{"compound": "low-density a-InGaZnO₄ (ρ = 4.75 g/cm³)", "system": "Zn atom (bonded to 4 O at 1.92 to 2.07 Å), pristine structure from quench run 8", "method": "LAK on r²SCAN geometries", "remark": "such values missed their lab check; a learned potential made the glass", "C_Q(⁶⁷Zn) [MHz]": 22.7}